crystal	symmetry	case	theory	remark	result
SiF2(ads) on TiSi2(021) (C49 structure, Si termination, a < c < b)	-	-	rev-vdW-DF2	-	adsorption zero-point energy difference, adsorbed minus free state 0.06 eV; net adsorbate charge (Bader partitioning of the electron density) -0.11 e; Δφ on adsorption at 1.36 nm² per adsorbate 0.21 eV; highest-frequency harmonic mode of the adsorbate 838 cm⁻¹
amorphous SiO2 surface bearing 4.1 OH groups per nm²	-	reaction [C2H2N3]* + HfCp(NMe2)3 → NMe2* + [C2H2N3]Hf(C5H5)(NMe2)2 (HfCp(NMe2)3 = (cyclopentadienyl)tris(dimethylamido)hafnium) at a full inhibitor layer of 1,2,4-triazole (bound by triazole + OH* → C2H2N3* + H2O; 3.4 per nm²), simulation cell cross-section 1.45 nm²	optB88-vdW//r²SCAN+rVV10	not checked against measurements; one patch of a glass that a learned potential made; the separated products may be too high; the slab has a lower form	ΔE_rxn (separated reactants → separated products) -0.67 eV
cubic InP	F-43m, No. 216	[111] compression with full transverse and shear relaxation	RPBE	-	σ_true (compression positive) at compressive strain ε = 0.8% 0.78 GPa; σ_true (compression positive) at compressive strain ε = 2% 1.96 GPa; σ_true (compression positive) at compressive strain ε = 4% 3.90 GPa; σ_true (compression positive) at compressive strain ε = 6% 5.82 GPa; σ_true (compression positive) at compressive strain ε = 8% 7.68 GPa; σ_true (compression positive) at compressive strain ε = 10% 9.46 GPa
gas-phase dissociative ionization e⁻ + GeH2Ph → GeH2 + Ph⁺ + 2 e⁻	-	-	ωB97M-V//ωB97X-D3(BJ)	not checked against measurements	thermochemical onset at 0 K 10.66 eV